Computed values

| Formula | Functional | Remark | Result |
|---|---|---|---|
| tungsten grain boundary diffusion in fcc rhodium at the Σ9 (221)[11̄0] symmetric tilt GB | RPBE | the same calculation in r2SCAN missed its lab check | Ea along [11̄0], with any defect formation energy included 2.36 eV; Ea along [114̄], with any defect formation energy included 2.45 eV; activation energy difference relative to bulk diffusion, along the easiest direction -1.54 eV; Ea,gb(min) − Ea,bulk + ΔE_seg -1.69 eV |
| boundary diffusion of Zr in hcp Ru along the (112̄2)[11̄00] symmetric tilt boundary | RPBE | the same calculation in r2SCAN missed its lab check | Ea along [11̄00], with any defect formation energy included 3.90 eV; Ea along [112̄3̄], with any defect formation energy included 3.41 eV; activation energy difference relative to bulk diffusion, along the easiest direction -1.02 eV; Ea,gb(min) − Ea,bulk + ΔE_seg -1.57 eV |
| diffusive transport of phosphorus in the bulk of copper | PBEsol | the same calculation in r2SCAN missed its lab check | Q = E_f + Em (E_f = 0 if no defect must form) 1.64 eV |
| F diffusion along the Σ11 (113)[11̄0] symmetric tilt grain boundary in fcc Ir | RPBE | the same calculation in r2SCAN missed its lab check | Ea along [11̄0], with any defect formation energy included 2.51 eV; Ea along [332̄], with any defect formation energy included 3.25 eV; activation energy difference relative to bulk diffusion, along the easiest direction -0.30 eV; Ea,gb(min) − Ea,bulk + ΔE_seg -1.37 eV |